Simulation summary

encounter complex for gas-phase conversion of ScH2Br and SiH4 into ScH3 and SiH3Br by ligand exchange, singlet state by ωB97X-D3(BJ) → Mayer bond order of the additional H–Si bond between the two reactants 0.14, sum of Hirshfeld charges on the atoms of the first reactant -0.17 e